{"formula": "InScN2", "sg": "R-3m", "case": "shear strain of +3.6% between the [0001] and [1-100] directions", "xc": "PBEsol", "G_VRH [GPa]": 110.0, "Young's modulus (Voigt–Reuss–Hill average) [GPa]": 277.9, "strain energy [meV per atom]": 4.050, "shear stress [GPa]": 3.041, "Poisson's ratio (Voigt–Reuss–Hill average)": 0.263}